Calculated properties

| compound | symmetry | theory | volume [Å³ per atom] |
|---|---|---|---|
| monoclinic SrSnO2 | P2_1/m, No. 11 | rev-vdW-DF2 | 19 |